At the r2SCAN on r2SCAN+rVV10 geometries level, the adsorbed product of the step O-H* + Ta(NtBu)(NEt2)3 → O-Ta(NtBu)(NEt2)2* + HNEt2 on hydroxylated monoclinic HfO₂ (001) facet with 7.6 μ-OH groups per nm² (coverage 0.95 per nm²) (remark: the product may have lower forms) shows an adsorption-induced vacuum level shift ΔE_vac (relative to the surface without adsorbate) of -0.50 eV.